crystal; case; functional; remark; flat-lying to heaped or upright conversion energy [eV]
Mg_4/F-TiN(111) (full F layer on the next N sites); unreacted with the surface; GGA-PBEsol; "the same calculation in r2SCAN+rVV10 missed its lab check; an idealized termination"; 0.02